Calculated properties

1. monoclinic CaGaAlSe2S2 in P21, (010) plane strained biaxially by +1.6%: r2SCAN static permittivity 9.7
2. orthorhombic Sr2MgSe3 in Immm: WC mean electron mass 0.19 m_e
3. trigonal NiPTe in P3m1: LDA density of states within about 0.2 eV of the Fermi level 0.399 states/eV per atom, mean Fermi velocity 7.734 10⁵ m/s
4. monoclinic TaNbMo2 in Pm: revTPSS volume 16.6 Å³/atom